Simulation summary

[r2SCAN] CuGeSbTe [R3m], on the lattice of CuGeAsTe: lowest zone-center optical phonon frequency (negative if imaginary) = 32.81 cm⁻¹